DFT results

cubic potassium tantalate (110)/cubic gallium arsenide (110) by r2SCAN+rVV10 with HSE06 band edges => valence offset (film less substrate) -3.69 eV, conduction offset (film less substrate) -1.57 eV
rhombohedral bismuth triiodide (0001)/orthorhombic tantalum(V) nitride (001) by r2SCAN+rVV10 with HSE06 band edges => valence offset (film less substrate) -1.86 eV, conduction offset (film less substrate) -2.09 eV
P-4m2 Si3Ge(210) [diamond structure (310)] on P4mm PbTiO3(100) by r2SCAN+rVV10 with HSE06 band edges => valence offset (film less substrate) 2.33 eV, conduction offset (film less substrate) 0.293 eV
hexagonal potassium phosphide (10-11)/tetragonal copper indium diselenide (103) by r2SCAN+rVV10 with HSE06 band edges => valence offset (film less substrate) 0.128 eV, conduction offset (film less substrate) 0.259 eV
P42/mnm SnO2(101) on C2/c Nb2O5(100) by r2SCAN+rVV10 with HSE06 band edges => valence offset (film less substrate) 0.00485 eV, conduction offset (film less substrate) -1.25 eV
cubic ScNiSb (110)/tetragonal Cu2HgSiTe4 (110), coincidence cell 2 by r2SCAN+rVV10 with HSE06 band edges => valence offset (film less substrate) 0.135 eV, conduction offset (film less substrate) -0.198 eV
c-BN (100)/hafnium oxide (010) [Pbca] by r2SCAN+rVV10 with HSE06 band edges => valence offset (film less substrate) 3.14 eV, conduction offset (film less substrate) 2.92 eV
orthorhombic scandium(III) telluride (001)/orthorhombic Sr2SnS4 (010) by r2SCAN+rVV10 with HSE06 band edges => valence offset (film less substrate) 1.63 eV, conduction offset (film less substrate) -1.63 eV
trigonal AgScSe2 (0001)/tetragonal copper aluminum diselenide (101) by r2SCAN+rVV10 with HSE06 band edges => valence offset (film less substrate) 0.977 eV, conduction offset (film less substrate) 0.0178 eV
cubic boron phosphide (100)/orthorhombic RuGa2 (010) by r2SCAN+rVV10 with HSE06 band edges => valence offset (film less substrate) -0.867 eV, conduction offset (film less substrate) 0.494 eV
orthorhombic Y3TaO7 (100)/cubic cesium bromide (110) by r2SCAN+rVV10 with HSE06 band edges => valence offset (film less substrate) 0.0960 eV, conduction offset (film less substrate) -0.405 eV
triclinic CaGe2O5 (010)/tetragonal bismuth oxyfluoride (001) by r2SCAN+rVV10 with HSE06 band edges => valence offset (film less substrate) -0.814 eV, conduction offset (film less substrate) -0.347 eV